crystal  case  theory  remark  isotropic ²⁷Al hyperfine coupling a [MHz]  axial ²⁷Al hyperfine coupling b (A∥ = a + 2b) [MHz]
AlN  boron–carbon complex (B_Al–C_N), charge 0, spin 1/2, about C1 symmetry, nucleus: Al with 3 N at 1.87 to 1.90 Å and 1 C at 2.00 Å, 2.0 Å from the atom with the most spin  r2SCAN on HSE06 geometries  the isotropic part lacks core polarization  -23.1  2.21